1. H adatom overlayer on Co/Si-terminated CoSi(100), periodic surface cell of 1.17 square nanometres: rev-vdW-DF2 (remark: lies above a mixture of thinner and denser layers in rev-vdW-DF2) WF at 2.6 per nm² 4.93 eV, mean atoms-in-molecules (Bader) net charge per adsorbate at 2.6 per square nanometre -0.43 e, WF at 5.1 per nm² 5.00 eV, mean atoms-in-molecules (Bader) net charge per adsorbate at 5.1 per square nanometre -0.37 e
2. amorphous Al$_{2}$O$_{3}$ with 7.2×10¹⁴ OH/cm², MoO2Cl2 adsorbed on a full inhibitor layer of dichlorodimethylsilane (bound by SiMe2Cl2 + H* → SiC2H6Cl* + HCl; 3.6 per nm²), 1.11 nm² periodic slab model: transition-state theory on HSE06-D3(BJ)//r2SCAN+rVV10 (remark: not checked against measurements; one patch of a glass that a learned potential made; the slab has a lower form; with estimated vibrations) decadic logarithm of the molecular desorption rate constant in s⁻¹ at 250 °C 12.6
3. reaction TiHCpCl2* + H* → TiCpCl2* + H2* on Al-terminated Al3Ti(110): RPBE//rev-vdW-DF2 (remark: no saddle, and the path may rise further) activation energy along the proposed path, from separately adsorbed reactants 0.73 eV
4. perovskite-type SrHfO$_{3}$ in which barium replaces 4 of the strontium atoms in 8 formula units, one quasi-random cell, stress-free, space group Pmm2, pseudocubic axes a ≤ b ≤ c, single domain at 0 K and fixed strain: DFT-PBEsol (remark: the same calculation in r2SCAN+rVV10 missed its lab check; a very soft mode makes the permittivity uncertain along one axis) mean static relative permittivity 40.0, static κ along the a axis 44.1, static κ along the b axis 39.7, c-axis static dielectric constant 36.2
5. aqueous cleavage of the Si-F bond of Si(SiH3)3-F (a cluster model of silicon after a halogen's etch) by water (helped by NH4⁺), 3 more waters included explicitly, 1 mol dm⁻³ etchant, proceeds directly with no adduct: r2SCAN-D4/SMD//B3LYP-D4 (remark: this method missed its lab check) complexation free energy at 25 °C (reactant complex minus separated reactants) 28.4 kJ mol⁻¹, free energy of activation for Si–O bond formation with Si–F bond cleavage and 4 hydrogen transfers at 25 °C, measured from the isolated reactants 73.7 kJ mol⁻¹, Gibbs free energy change from the separated reactants to the product complex at 25 °C 31.2 kJ mol⁻¹
6. the gas-phase reaction Al(CH3CH(CH3)O)(CH3)2 + SiH3NHSiH3 → Al(CH3CH(CH3)O)(N(SiH3)2)(CH3) + CH4, second reactant: a molecular model of an imide bridge; surface modeled: silicon nitride: PBE0-D3(BJ)//ωB97X-D3(BJ) (remark: not checked against measurements) activation enthalpy at 298 K relative to the separated reactants on the singlet surface 2.4 kJ mol⁻¹
7. formation of PtF$_{5}$ and HF from PtF$_{6}$ and a free H atom via gas-phase abstraction: ωB97X-D3(BJ) distance between the Pt and F atoms of the reacting bond in the first reactant 1.82 Å, MBO of the reacting Pt–F bond in reactant 1 0.93, Hirshfeld atomic charge on platinum in reactant 1 1.05 e
8. gas-phase reaction AlMe2(SMe) → AlMe2 + SMe: a collision-limit estimate on ωB97M-V//PBE0-D3(BJ) (remark: not checked against measurements) log10 of an upper bound on the high-pressure rate constant in s⁻¹ at 200 °C -25.4, log10 of an upper bound on the high-pressure rate constant in s⁻¹ at 300 °C -17.9, log10 of an upper bound on the high-pressure rate constant in s⁻¹ at 400 °C -12.6
9. tantalum (space group Im$\bar{3}$m), H interstitial migration, at the top of the highest barrier on the 3D diffusion pathway, 5 Ta neighboring H: DFT (r2SCAN) (remark: rough, from a coarse k-mesh) defect relaxation volume 2.7 Å³
10. N on O's site in amorphous In-Ga-Zn oxide (In:Ga:Zn = 1:1:2), Fermi level at the conduction band minimum, against ½N2 and ½O2: hybrid DFT (HSE06) (remark: a learned potential made the glass; not checked against measurements, and a related check on crystals missed; a single hole may be bound too weakly) SD of E$_{form}$ over sites (charge state 0) 0.19 eV
11. hexagonal lanthanum oxide, Si atom occupying a La lattice site next to the O self-interstitial, lowest-energy configuration for each charge state: hybrid DFT (HSE06) (remark: not checked against measurements) trace of the relaxation volume tensor for q = +2, E$_{F}$ at the VBM 10.4 Å³, ΔV$_{rel}$ (q = +2, E$_{F}$ = E$_{C}$) 12.0 Å³
12. the gas-phase dissociation AuCl3⁺ (rearranged) → AuCl2 + Cl⁺: ωB97M-V//ωB97X-D3(BJ) (remark: not checked against measurements) E$_{diss}$ at 0 K 4.38 eV
13. O_i in a-In-Ga-O (In:Ga = 2:1), charge -1, with O bonded to Ga at 1.88 Å, In at 2.17 Å: DFT (r2SCAN) (remark: a learned potential made the glass; a lower form of another sort isn't counted) Bader partial charge on that oxygen -0.99 e
14. the reaction Ti(CH3CH(CH2)CH3)Cl3* + H* → TiCl3* + CH3CH(CH3)CH3* on Al-terminated γ-TiAl(110): harmonic transition-state theory on RPBE//rev-vdW-DF2 (remark: may include the slab's own magnetism; a much lower path may exist) log10 of the reverse rate constant in s⁻¹ at 300 °C, per site at unit coverages -0.9
15. dissociative electron attachment to gas-phase FeOBr yielding FeO⁻ + Br: PBE0-D3(BJ)//ωB97X-D3(BJ) (remark: not checked against measurements) thermochemical threshold E$_{th}$(0 K) 2.05 eV
16. Si dangling bond (two Si and one O back bonds) near the interface of La-doped HfO$_{2}$/SiO$_{2}$/Si(001), 0.5 Å into the Si from interface 1, the upper (001) face of Si against SiO2, total charge 0, reaction: Si• + H2 → Si-H + H: hybrid DFT (HSE06) (remark: one path at one site in one model; the released atom ends up bonded, not free; may include a change elsewhere in the stack; this method missed its lab check) forward activation energy 0.93 eV